Formula & Symmetry & System & Method & Remark & Result \\
\hline
HfO2 & Pca21 & La on Hf's site next to interstitial H, charge -1, spin 1/2, about C1 symmetry, nucleus: O with 2 Hf at 2.00 to 2.03 Å and 1 La at 2.40 Å, 2.47 Å from the atom with the most spin & PBEsol on HSE06 geometries & this charge is never the stable one; the electron may be partly the host's own & isotropic ¹⁷O HFCC -6.25 MHz; ¹⁷O dipolar hyperfine coupling T (A∥ = a$_{iso}$ + 2T) -6.09 MHz; e²qQ/h for ¹⁷O 0.88 MHz; site spin magnetisation (Voronoi-cell integration) 0.041 electrons \\
HfZrO$_4$ & Pc & $\mathrm{C_{O}}$-$\mathrm{Si_{Hf}}$ pair, polar orthorhombic phase, Hf and Zr in alternate (001) planes, charge -1, spin 1/2, on the O site with 2 Hf and 2 Zr at a mean 2.19 Å, about C1 symmetry, nucleus: O with 2 Zr at 2.12 to 2.26 Å and 2 Hf at 2.15 to 2.29 Å, 2.79 Å from the atom with the most spin & PBEsol on HSE06 geometries & this charge is never the stable one & isotropic ¹⁷O HFCC -6.93 MHz; ¹⁷O dipolar hyperfine coupling T (A∥ = a$_{iso}$ + 2T) -4.08 MHz; e²qQ/h for ¹⁷O -1.00 MHz; site spin magnetisation (Voronoi-cell integration) 0.032 electrons \\
α-Al$_2$O$_3$ & - & $\mathrm{Cd_{Al}}$, charge +1, spin 1, about C3 symmetry, nucleus: O with 4 Al at 1.85 to 2.00 Å, 3.81 Å from the atom with the most spin, mean of 3 alike & DD-PBE0 on HSE06 geometries & - & isotropic ¹⁷O HFCC -3.16 MHz; ¹⁷O dipolar hyperfine coupling T (A∥ = a$_{iso}$ + 2T) -2.53 MHz; e²qQ/h for ¹⁷O 2.18 MHz; site spin magnetisation (Voronoi-cell integration) 0.028 electrons \\
beta-Ga$_2$O$_3$ & - & $\mathrm{Fe_{Ga}}$-$\mathrm{Zn_{Ga}}$ pair, charge +1, spin 3/2, on the Ga site with 4 O at a mean 1.84 Å and the Ga site with 6 O at a mean 2.00 Å, about C1 symmetry, nucleus: O with 1 Fe at 1.72 Å, 1 Zn at 2.07 Å and 1 Ga at 2.10 Å, 1.72 Å from the atom with the most spin & HSE & the ground state is unsure & isotropic ¹⁷O HFCC -12.3 MHz; ¹⁷O dipolar hyperfine coupling T (A∥ = a$_{iso}$ + 2T) 13.6 MHz; e²qQ/h for ¹⁷O -6.26 MHz; electric field gradient asymmetry parameter 0.22; site spin magnetisation (Voronoi-cell integration) 0.229 electrons; s-orbital spin population in the atom's PAW sphere 0.005 electrons \\